Simulation summary

We ran PBEsol on trigonal C2 Zr3 (space group P-3m1) (biaxially strained by +1.5% in the (11-20) plane, cell otherwise fixed) and found that its lowest optical phonon at the zone centre (negative if imaginary) is 119.3 cm⁻¹.